[HSE06] Ba3Fe2InO9 (space group P-3m1), Mn at the Fe position, sublattice concentration 1/4: electronic DOS in a window of about ±0.4 eV centered on the Fermi energy = 0.066 states/eV per atom, spin polarization near EF = 82.62 %, total spin moment ms of the cell = 13 μ_B, largest atomic spin magnetic moment = 3.531 μ_B